Computed values

Calculations on the ilmenite-type LN (0001) surface (#148) (4.7-Å-thick slab) with GGA-PBEsol yield a mean nearest-neighbor separation of 1.897 Å, a film thickness (nucleus to nucleus) of 3.095 Å and a smallest interatomic separation of 1.890 Å.
Measurements on Co (phase not stated) find a mean surface energy of 2.282 J/m² (high temperature, printed temperature unit doubtful). Calculations on the dhcp cobalt metal (0001) surface (10.1-Å-thick slab) with MACE-MPA-0 (machine-learned potential) yield a γ_surf of 2.2 J/m^2.
Calculations on a neutral nitrogen-site vacancy (V_{N}) in Hf₅ZrN₆ (#157) (simulation box of 36 atoms) with GGA-PBE yield a DOS within ~0.4 eV of EF of 0.282 states/eV per atom.
Calculations on a neutral native magnesium interstitial (Mgᵢ) in BaMg₄Si₃ (#123) (32 atoms per supercell, pure elements as reference) with PET-MAD-S 1.6 (machine-learned potential) yield a defect formation enthalpy ΔHf of 1.3 eV.
As measured, undoped SiC (4H, P63mc) has a band gap of 3.23 eV (approximate). With HSE, we obtain for neutral silicon on the carbon site (Si_{C}) (site 1 of 2) in 4H-carborundum (#186) (simulation box of 32 atoms) a theoretical largest energy gap near the Fermi level of 1.322 eV and a theoretical energy gap between occupied and unoccupied states of 1.322 eV.
Calculations on InGa3As3Sb (Cm) with GGA-PBEsol yield a unit-cell parameter a of 13.78 Å, a cell length b of 4.161 Å, a unit-cell edge length c of 7.211 Å, a volumetric mass density of 5.465 g cm⁻³, a mean nearest-neighbor separation of 2.497 Å and a β (conventional cell) of 99.82 degrees.
Experiment gives bulk ZnSnP2 (chalcopyrite, I-42d) a band gap of 1.45 eV. With HSE06@PBE, we obtain for the chalcopyrite zinc tin diphosphide (110) surface (6.0-Å-thick slab) a theoretical direct band gap of 1.021 eV.
With optB86b-vdW, we obtain for WMoTe₄ (#31) (remark: doubtful: it includes the strain energy of another functional's geometry) a formation energy per atom of -0.2 eV/atom.